First-principles data

Crystal	Space group	Theory	Atomic volume [A^3/atom]
Mg3SSeTe	Imm2, orthorhombic	PET-OMat-S (machine-learned potential)	28
Sn4Se3S5	Cm, monoclinic	PET-OMAD-S+D3(BJ) (machine-learned potential)	22